Computed values

When beryllium at the Σ5 (310)[001] symmetric tilt grain boundary in fcc copper (segregation site: most compressed Cu, boundary area per solute atom = 0.81 nm²) is calculated with r2SCAN (remark: this method missed its lab check), the impurity segregation energy with respect to the substitutional position in bulk Cu (negative = attractive) is -0.24 eV.